First-principles data

Pd2AgSb(110) surface (#225), t_film = 6.8 Å by PET-MAD-S 1.6 (machine-learned potential) => surface energy 0.9 J/m²
Pd2CuIn(100) surface (#139), t_film = 6.1 Å by GGA-PBEsol => surface energy 1.5 J/m²
LaCuIn3(100) surface (#107), t_film = 9.0 Å by GAM (remark: doubtful: it includes the strain energy of another functional's geometry) => surface energy 0.7 J/m²
LiTl2TiCl6 (P-3m1), (10-10) surface, 5.9 Å film by GGA-PBEsol => surface energy 0.1 J/m²
Nb5W3(110) surface (#123), t_film = 11.4 Å by MS-B86bl (remark: doubtful: it includes the strain energy of another functional's geometry) => surface energy 2.7 J/m²
L12 CrPt3(311) surface, t_film = 4.7 Å by PET-OMat-S (machine-learned potential) => surface energy 2.0 J/m²
Ba3Mg2As4(010) surface (#12), t_film = 9.1 Å by HSE06 (remark: doubtful: it includes the strain energy of another functional's geometry) => surface energy 0.7 J/m²
BaAu4As2(100) surface (#12), t_film = 12.0 Å by r2SCAN+D3(BJ)-ATM+SOC (remark: doubtful: it includes the strain energy of another functional's geometry) => surface energy 0.8 J/m²
HfPdCu(110) surface (#123), t_film = 4.7 Å by OFR2 (remark: doubtful: it includes the strain energy of another functional's geometry) => surface energy 1.7 J/m²
ScMn2Al5 (I4/mmm), (100) surface, 9.8 Å film by HSE06 (remark: doubtful: it includes the strain energy of another functional's geometry) => surface energy 1.4 J/m²
Ca3SeC3(11-20) surface (#187), t_film = 6.1 Å by MACE-MPA-0 (machine-learned potential) => surface energy 0.8 J/m²
LaPdCuSn2 (P21/m), (010) surface, 8.9 Å film by r²SCAN => surface energy 1.1 J/m²